Within r²SCAN, monoclinic Ca2PmTaO6 (Pc) is found to have a principal EFG component V_zz at the Ta site of -8.05 ×10²¹ V/m², a tantalum electric field gradient (EFG) asymmetry parameter of 0.77, a size of the Ta NMR quadrupolar coupling C_Q of 617 MHz and a highest nuclear quadrupole resonance frequency of tantalum of 124 MHz.